Calculated properties

compound  symmetry  system  method  surface energy γ [J/m2]
NaAgSc2Se4  R-3m  (01-18) surface  DFT-r2SCAN  0.38